First-principles data

| Compound | Symmetry | Functional | Remark | Electronic thermal conductivity from the Wiedemann–Franz law at 300 K [W/m-K] | K/μ | Longitudinal sound velocity [km s⁻¹] | vt [km s⁻¹] | Average acoustic velocity [km s⁻¹] | Debye temperature (ΘD) [K] | Theoretical minimum κL [W/m-K] |
|---|---|---|---|---|---|---|---|---|---|---|
| Ga2Ni4ZrSc | P-6m2 | r2SCAN meta-GGA | metallic, and in good metals electrons carry most of the heat | 27 | 2.55 | 5.51 | 2.80 | 3.14 | 384 | 1.0 |